SrNiAl2 [R-3m], (11-20) surface, 10.4 Å film by r²SCAN -> mean distance to the nearest neighbour 2.626 Å, distance between the film's outermost nuclei 9.148 Å, shortest distance between two atoms 2.337 Å
tetragonal CoIrCaSi2 [I-4m2], (1 0 0) slab, 7.9 Å thin film by GGA-PBEsol -> work function 4.2 eV
wurtzite CdS [P63mc], Fe substituting for Cd, 1 in 18 by r²SCAN+rVV10 (remark: doubtful: the run may have ended in a false, metastable or unconverged electronic or spin state) -> theoretical widest gap near the Fermi level 1.383 eV, theoretical gap between filled and empty levels 0.000 eV; vs measured: undoped CdS (hexagonal, P63mc): band gap 2.42 eV
orthorhombic GaBa5Si2 [Fmmm], La_Ba defect (13-fold site), 1 out of 20 by GGA-PBEsol -> density of states within about 0.4 eV of the Fermi level 0.886 states/eV per atom
trigonal CdScCsBr6 [P312], (11-20) slab, 10.5 Å thin film by r²SCAN -> ionization energy 7.1 eV
monoclinic Al4Au2Sc3 [C2/m] by r²SCAN -> volume 18 Å³ per atom
Na3HoCl6 [P21/c] by GGA-PBEsol -> magnetic moment 0.4 μB per atom
Y3Rh2AgIn3 [P-62m] by GGA-PBEsol -> formation energy -0.7 eV per atom